Calculated properties

| crystal | case | theory | remark | shortest In-O bond distance [Å] | In-O bond length (max) [Å] | interatomic distance of the In-N bond (substrate to adsorbate) [Å] |
|---|---|---|---|---|---|---|
| hydroxylated bixbyite In2O3(111) surface with 3.4 bridging OH groups per nm² | surface In atom (bonded to 5 O, and to N of the adsorbate; 1.3 Å below the adsorbate-free surface's top heavy atom; one of 2 alike) beside the adsorbed product of the step OH* + NH3 → NH2* + H2O, adsorption density 0.56 nm⁻² | r2SCAN+rVV10 | the product may have lower forms | 2.16 | 2.30 | 2.31 |